First-principles data

According to SevenNet-0 (machine-learned potential), BaAuGe2 in Cmcm has a volume per atom of 25.4 Å³/atom.

At the DFT-PBEsol level, GaSn2Y2 in C2/m, #12 shows a Debye temperature (elastic) of 259.5 K.

At the MACE-MPA-0 (machine-learned potential) level, La-site Hf in lanthanum orthotantalate (LaTaO4) in Cmc21, #36 (site fraction 1/4) shows a substitution energy of 1.12 eV.

According to DFT-PBEsol, SrAuZnGa2 in I-4m2 has an electronic DOS in a window of about ±0.4 eV centered on the Fermi energy of 0.423 states/eV per atom.